Simulation summary

[HSE] monoclinic HfO₂, substitutional W on the Hf site next to substitutional Al on the Hf site, charge -1, spin 1, about C1 symmetry, nucleus: Hf with 7 O at 2.04 to 2.25 Å, 3.45 Å from the atom with the most spin (remark: hardly checked against measurements for such a metal; the isotropic part lacks core polarization): ¹⁷⁷Hf HFC principal value Aii (lowest in magnitude) = 7.08 MHz, ¹⁷⁷Hf A-tensor eigenvalue of intermediate magnitude = 7.54 MHz, principal component of A(¹⁷⁷Hf) with the largest absolute value = 8.09 MHz